First-principles data

RuAl in Pm-3m, interstitial O, CsCl type structure, 108-site supercell by r²SCAN -> maximum principal value of the elastic dipole P$_{ij}$ 14.2 eV